crystal	symmetry	case	theory	density of states within about 0.4 eV of the Fermi level [states/eV per atom]
trigonal HfTaAlC	P-3m1	nitrogen replacing carbon (N_{C}) (next to 6 Ta), 1 in 8	r2SCAN	0.305